With DFT (PBEsol), we obtain for nitrogen-site silicon (SiN) in InGaAl2N4 (space group P-42m, no. 111) (1 in 16) a net spin magnetic moment per cell of 1 Bohr magnetons and a largest local spin magnetic moment μ<sub>spin</sub> of 0.150 Bohr magnetons.